DFT results

## wurtzite CdO, neutral V_Cd defect, 36-site supercell, μ_Cd at the Cd-rich limit
PET-OMat-S (machine-learned potential) results
formation energy: 4.88 eV

## Sn2Si5Ge7 in Imm2, #44, neutral H_i defect, 28-atom supercell, elemental reference states
r2SCAN+rVV10 results
remark: doubtful: it includes the strain energy of another functional's geometry
formation energy: 1.39 eV

## zinc-blende BSb, neutral V_Sb defect, 32-site supercell, μ_B at the B-rich limit
SevenNet-l3i5 (machine-learned potential) results
formation energy: 4.89 eV

## Y2Ti2GeSi in P4mm, neutral Ti vacancy, 24-atom cell, from the pure elements
SevenNet-l3i5 (machine-learned potential) results
formation energy: 1.89 eV